DFT results

α-cristobalite SiO2(101) with 4.9 single silanols per nm², band of the O-H stretch of weakly hydrogen-bonded OH bonded to Si (the higher in wavenumber of 2 such; one mode per cell) at the reacting site before the step O-HfI3* + H2O → O-HfI2(OH)* + HI (earlier: HfI4 binds at O-H and loses I as HI), 1.6 nm² cell by DFT-PBEsol (remark: not checked against measurements; rough, from few k-points) -> IIR per cell (in-plane, x + y) 450 km/mol
Cu3Al [Pmmn], O at a vacancy of Cu near Cu on Al's site, with the a axis shorter than b by DFT-PBEsol (remark: not checked against measurements) -> formation energy relative to that of interstitial O next to a vacancy of Al -0.72 eV
polar orthorhombic ZrO₂ (space group Pca2_1) with 12.5% of the cations replaced by Sc and 6.25% by W, zero stress, single Zr₂₆Sc₄W₂O₆₄ SQS cell, homogeneous polarization switching with polar and spacer layers interchanged by DFT (r2SCAN) (remark: not checked against measurements) -> energy offset of the reversed-polarization state from the starting state, without dopant migration -5.3 meV per formula unit, Ps along c (ΔP/2) 46.1 μC/cm2
bare MgO(100), one impact of a neutral 15 eV Ar atom, incident along the normal, on a line that passes 1.09 Å from O at the top and 1.11 Å from Mg at the top, slab at 0 K, depths below the host's highest atom, negative above it by r²SCAN molecular dynamics (remark: one trajectory, not a mean) -> projectile–nearest-atom separation at 1.3 fs 4.04 angstrom, projectile–nearest-atom separation at 8.9 fs 3.42 angstrom, projectile–nearest-atom separation at 16.6 fs 2.81 angstrom, projectile–nearest-atom separation at 24.3 fs 2.26 angstrom, projectile–nearest-atom separation at 33.2 fs 1.81 angstrom, projectile–nearest-atom separation at 35.5 fs 1.78 angstrom
cerium-doped HfO₂, antipolar orthorhombic phase (Pbca), dopant concentration 12.5% of cation sites, polar-phase (001) in-plane lattice, ε∥ = 0%, this phase in its lowest-energy epitaxial orientation, single quasirandom Hf₂₈Ce₄O₆₄ supercell by HSE06 on r²SCAN+rVV10 geometries (remark: not checked against measurements) -> film energy relative to the polar orthorhombic phase (Pca2_1) film -3.4 meV per formula unit
cubic Mg₃CdTe₄ (magnesium cadmium telluride) [P4̄3m], point defect W_{Cd}, alloy with an ordered atomic arrangement by hybrid DFT (HSE06) (remark: spin-orbit coupling matters here, and is left out; less sure for a partly filled d or f shell; the host's gap may be too narrow) -> charge-state transition level (2+/+) referenced to the VBM 0.83 eV, charge-state transition level (2+/+) under the CBM 1.92 eV, charge-state transition level (+/0) referenced to the VBM 1.39 eV, charge-state transition level (+/0) under the CBM 1.36 eV, charge-state transition level (0/−) referenced to the VBM 2.55 eV, charge-state transition level (0/−) under the CBM 0.20 eV
Ge-doped rock-salt MgO (1 Ge replacing Mg, 1 Mg vacancy, 16 formula units), stress-free I4/mmm cell, most stable atomic arrangement found by r²SCAN+rVV10 (remark: not checked against measurements) -> effective number of neighbours coordinating germanium 5.9, maximum germanium offset with respect to its site in the ideal structure 0.00 angstrom, maximum oxygen offset with respect to its site in the ideal structure 0.23 angstrom
clean Ge(001)-(2×1) surface, reaction SiH3CH3(g) → SiH3* + CH3* (dissociative adsorption; the two halves go to neighbouring atoms of two dimers in one row) at whichever two nearby dimer atoms give the lowest path (bare Ge and bare Ge), slab model with a 2.56 nm² lateral cell by RPBE//r²SCAN+rVV10 (remark: r2SCAN+rVV10 missed its lab check on barriers; a lower path may exist) -> activation energy with respect to the adsorbed reactant 1.54 eV, saddle-point energy relative to the separated reactants 1.72 eV, reverse barrier 2.14 eV, Ea,overall (largest energy increase from any state to a later one) 1.72 eV
monoclinic ZrO₂ [P2₁/c], Si_{Zr}-Al_{Zr} pair, charge 0, spin 1/2, about C1 symmetry, nucleus: Zr with 7 O at 2.07 to 2.22 Å, 2.22 Å from the atom with the most spin by DD-PBE0 on HSE06 geometries (remark: a lower, rearranged state exists; the isotropic part lacks core polarization) -> axial hyperfine parameter b of ⁹¹Zr (defined by A∥ = a + 2b) 0.66 MHz
gas-phase ligand exchange Ir(Me-amd)(CO)2 + Al(CH3)3 → Ir(CH3)(CO)2 + Al(Me-amd)(CH3)2, Me-amd: N,N'-dimethylacetamidinate by r²SCAN-D4//ωB97X-D3(BJ) (remark: not checked against measurements; one step's saddle wasn't found in DFT) -> H(TS) − ΣH(isolated starting reactants) at 298 K for step 1 of 2 on the singlet path -33.3 kJ/mol
aqueous [FeCl3(OH)(H2O)]⁻, trigonal bipyramidal, sextet by B3LYP-D4/C-PCM with 12 explicit outer waters -> mean length of the Fe–Cl bonds 2.338 angstrom, Fe–O(H) bond length (avg.) 1.875 angstrom, average Fe–OH₂ bond length 2.148 angstrom, total number of HBs donated to the outer solvating waters 3, number of H-bonds accepted by the solute from the outer waters 5
tetragonal MgZnSe₂ (magnesium zinc selenide) [P4̄m2], point defect Sr_{Mg}, alloy with an ordered atomic arrangement by r²SCAN+rVV10 -> number of unpaired spins in charge state +1 1, number of unpaired spins in charge state 0 0.0
monoclinic HfO₂(001) after fluorination, with 7.6 bridging F per nm², recoil ejection of F from the surface, θ = 50° from the outward normal, φ random over open azimuths, highest atom F with 2 F-Hf surface bonds, 1.06 nm² cell, T = 0 K by RPBE on r²SCAN geometries (remark: not checked against measurements) -> frozen-geometry removal energy E_rem of neutral F 6.78 eV
Ru atom inserted into amorphous ZrSiO₄, q = +1 e, Fermi level in mid-gap, arithmetic mean over the global-minimum sites of the cells by r²SCAN+rVV10 on r²SCAN geometries (remark: not checked against measurements; a learned potential made the glass) -> E_sol (ref. bulk Ru) 2.47 eV, E_sol (ref. free Ru atom) -4.20 eV
3C-SiC [F4̄3m], Vac_{Si}-O_{C} pair, lowest formation energy configuration for each q by DFT (r2SCAN) (remark: not checked against measurements) -> Ω_rel for q = +1 with EF at the valence-band maximum 0.2 Å^3, defect relaxation volume in charge state +1 at EF = E_CBM -0.3 Å^3, biaxial strain coefficient of the defect formation energy ((001) plane, tensile positive), lowest value over all orientations, charge state +1, Fermi energy at the valence-band edge -19 meV/%, (dE_f/dε_∥)_max over orientations, (001) biaxial strain, tension positive, q = +1, EF = E_VBM 5 meV/%, lowest slope of formation energy vs. tensile strain among defect orientations, uniaxial stress along [110], charge +1, Fermi level at the valence band maximum -34 meV/%, maximum strain derivative of the defect formation energy over orientations, uniaxial tension along [110], charge state +1, Fermi level at the VBM 40 meV/%
a-In-Zn-O (cation ratio In:Zn = 5:1), metal with a share of the trapped electrons at interstitial H (charge -1; with two electrons trapped on metals) by r²SCAN ΔSCF (remark: not checked against measurements; a learned potential made the glass; without the cell's charged background, about 0.2 eV higher per unit of positive charge; most sites may ionize in a larger cell; some sites aren't minima in HSE06; most sites include a lasting rearrangement of the glass; most sites are probably less stable than at charge +1) -> In 3d core-level shift (CLS) averaged over 44 In sites and referenced to the mean In binding energy in the defect-free film -0.35 eV, ΔEB(In 3d) relative to the In average in the defect-free film (minimum of 44 In sites) -0.76 eV, maximum ΔEB(In 3d) over 44 In-occupied sites, referenced to the mean for In in the defect-free film 0.09 eV, mean In 3d binding energy of the 13 sites bound to 3 O minus that of all In atoms in the defect-free film -0.31 eV, mean In 3d binding energy of the 17 sites bound to 4 O minus that of all In atoms in the defect-free film -0.36 eV, mean In 3d binding energy of the 14 sites bound to 5 O minus that of all In atoms in the defect-free film -0.37 eV